Calculated properties

Q: What does HSE06 ΔSCF give for a Si atom (bonded to 1 N at 1.71 Å, 1 H at 1.81 Å and 2 Si at 2.32 to 2.37 Å; 2.0 Å from the defect's centre; 1.3 Å into the Si from the interface) at a regular Si-Si bond with added F (charge +1; 1.2 Å into the Si from the interface) in a stack of N-incorporated SiO₂ on Si(001) (remark: atoms' shifts narrowly missed their lab check; one small model of the interface; the frozen core made Si's shifts 12% too large in test molecules)?
A: The Si 2p core-level shift relative to the mean binding energy inside defect-free Si is 2.14 eV.

Q: What does r2SCAN + T-matrix give for a Re substitutional on Si in zinc-blende GeSi in F-43m, #216 (ordered cell, defect charge -1) (remark: not checked against measurements; the real, disordered material conducts heat much less well)?
A: The frequency of resonant phonon scattering is 2.0 THz.

Q: What does BEEF-vdW on rescaled rev-vdW-DF2 geometries give for I in place of one Al atom in the top plane of the Al/Rh-terminated RhAl(110) surface (I relaxes off the site) (remark: the same calculation in rev-vdW-DF2 missed its lab check on pure metals)?
A: The substitution energy ΔE_sub (I source: HI gas minus 0.5 H₂, Al sink: solid Al) is 0.59 eV and the segregation energy E_seg with respect to the same type of site at a depth of 4.3 Å (negative if this site is favoured) is -5.59 eV.

Q: What does ωB97M-V//r2SCAN+rVV10 give for the reaction SiHSiH3(g) + H* → SiH2(SiH3)* (insertion in a surface bond) at a surface Si atom on Si(111)-H surface (cell cross-section 1.15 nm² parallel to the surface) (remark: not checked against measurements; a structure isn't fully relaxed)?
A: The energy of the product relative to the separated reactants is -2.80 eV.

Task: estimate the HSE06 on r2SCAN geometries result for an O atom (bonded to 1 In and 2 Ga; 2.91 Å from the defect) at interstitial H (charge -1; as a hydroxyl; nearest metals Ga at 2.3 Å, Ga at 2.5 Å, In at 2.7 Å, In at 2.9 Å and Ga at 2.9 Å) in amorphous InGaZnO₄ quenched at 3 K/ps (remark: such values missed their lab check; a learned potential made the glass; it may ionize in a larger cell; metals trap two of the electrons, and in HSE06 such forms are almost never as stable as charge +1; includes a lasting rearrangement of the glass).
Answer: ¹⁷O quadrupole coupling constant (C_Q) 6.13 MHz

Task: estimate the r2SCAN + spin-orbit coupling result for Mo1 N1 Ta1 in P4/nmm, #129 (remark: not checked against measurements; the lattice has imaginary phonons at 295 K in one or more functionals).
Answer: ρ₀λ product along a (constant mean free path approximation) 9.66 ×10⁻¹⁶ Ω m², resistivity–mean free path product for transport along c, constant-λ approximation 94.1 ×10⁻¹⁶ Ω m² and product of bulk resistivity and electron mean free path, averaged over current directions, with constant mean free path 13.8 ×10⁻¹⁶ Ω m²

Q: What does RPBE on rescaled r2SCAN geometries give for a free-standing 1.04 nm diameter [110] nanowire of W in Im-3m (24 atoms per repeat) (remark: not checked against measurements)?
A: The formation energy per atom relative to the parent bulk crystal at 0 K is 1.327 eV atom⁻¹ and the (E − E_bulk)/A at 0 K (A the nominal surface area) is 3.41 J/m^2.

Task: estimate the r2SCAN+rVV10//rev-vdW-DF2 result for CH₂CCH(ad) → CH₂CC(ad) + H(ad) on β-Mo₂N(001) (Mo/N-terminated) (remark: the same calculation in rev-vdW-DF2 missed its lab check; the program warned about an electronic state).
Answer: activation energy from the adsorbed reactant 0.24 eV